compound & symmetry & theory & result & expt. \\
\hline
orthorhombic calcium chloride & Pnnm & DFT-PBEsol & computed band gap 5.36 eV & band gap = 10.5 eV (single crystal, XPS and quantum yield) \\
AlSi2NbO8 & I-4m2 & RPBE & m_e* 1.52 m_e & - \\